DFT results

Task: estimate the r2SCAN with HSE06 band edges + a polaron self-interaction correction result for Ag on In's site in InAl3P4 in P-43m (an ordered alloy, with the pure elements as reservoirs) (remark: not checked against measurements).
Answer: energy of defect formation with the Fermi level at the gap centre 2.41 eV and thermodynamically stable charge state at EF = E_VBM + Eg/2 -1 e